Simulation summary

unmodified α-Al2O3(0001) surface, etch step *AlCl + HCl(g) → *AlCl-Cl + H (on 1 O) (HCl splitting its H-Cl bond; once the site has reacted with 1 HCl), 1.37 nm² cell; r2SCAN+rVV10 (remark: not checked against measurements); adsorption energy before reaction (negative if bound) -0.91 eV; reaction energy (from the separated reactants to the product) -0.37 eV
clean Si(001)-2×1, with its top two layers of Ge, reaction SiH2Cl2(g) → SiHCl2* + H* (dissociative adsorption) at the two atoms of one dimer (bare Ge and bare Ge), 2.36 nm² cell; r2SCAN+rVV10 (remark: not checked against measurements); adsorption energy before reaction (negative if bound) -0.47 eV; reaction energy (from the separated reactants to the product) -1.68 eV
fluorinated (-111) facet of m-HfO2 carrying 18.3 F per square nanometre, ligand transfer F* + AlCl(CH3)2 → Cl* + AlF(CH3)2, which hands Cl to a top Hf atom (originally bonded to 5 F and 3 O; already with 1 Cl in place of as many F), 1.31 nm² cell; ωB97M-V//r2SCAN+rVV10 (remark: not checked against measurements; the starting surface has a lower form; the surface is metastable, as it has a lower form); adsorption energy before reaction (negative if bound) -1.48 eV; reaction energy (from the separated reactants to the adsorbed products, before desorption) -0.92 eV
α-quartz SiO2(0001) surface with 9.7 geminal OH groups per nm², etch step (*O)2SiF(OH) + HF(g) → (*O)2SiF2 + H2O(g) (HF replacing OH), 1.44 nm² cell; r2SCAN+rVV10 (remark: not checked against measurements); adsorption energy before reaction (negative if bound) -0.56 eV; reaction energy (from the separated reactants to the separated products) 0.09 eV; reaction energy (from the separated reactants to the adsorbed products, before desorption) -0.23 eV; desorption energy of the gaseous product 0.32 eV
H-covered Ge(110) surface, apart from the reacting sites, reaction H2S(g) → SH* + H* (dissociative adsorption) at two bonded surface atoms (bare Ge and bare Ge), 1.36 nm² cell; RPBE//r2SCAN+rVV10 (remark: not checked against measurements); adsorption energy before reaction (negative if bound) -0.11 eV; reaction energy (from the separated reactants to the product) -1.03 eV
Si(111) covered by 1 ML F (one per top Si atom), etch step (*Si)3Si• + HCl(g) → (*Si)3SiCl + H(g) (the dangling bond taking Cl from HCl), 1.15 nm² cell; HSE06-D3(BJ)//r2SCAN+rVV10 (remark: not checked against measurements); adsorption energy before reaction (negative if bound) -0.27 eV; reaction energy (from the separated reactants to the separated products) 0.35 eV; reaction energy (from the separated reactants to the adsorbed products, before desorption) 0.34 eV; desorption energy of the gaseous product 0.01 eV
hydroxylated bixbyite In2O3(111) (3.4 bridging OH nm⁻²), reaction O-H* + GaEt3 → O-GaEt2* + C2H6 (first ligand exchange), 1.78 nm² cell; rev-vdW-DF2//r2SCAN+rVV10 (remark: not checked against measurements); adsorption energy before reaction (negative if bound) -1.26 eV; reaction energy (from the separated reactants to the separated products) -1.88 eV; reaction energy (from the separated reactants to the separated products, at the best site found) -2.01 eV; reaction energy (from the separated reactants to the adsorbed products, before desorption) -2.15 eV; desorption energy of the gaseous product 0.27 eV
amorphous Si3N4 with 4.3 NH2 and 4.3 NH per nm², etch step (*N)2(*NH)Si(NH2) + H2O(g) → (*N)(*NH)Si(NH2)(OH) + *NH (H2O breaking the Si-N back bond (to *N)), at the Si that starts bonded to N at 1.71, N at 1.71, N at 1.81 and N at 1.85 Å, whose 1.85 Å bond breaks, 1.16 nm² cell; RPBE//r2SCAN+rVV10 (remark: not checked against measurements; one patch of a glass that a learned potential made; one site of one small amorphous model; the surface is metastable, as it has a lower form); adsorption energy before reaction (negative if bound) -0.19 eV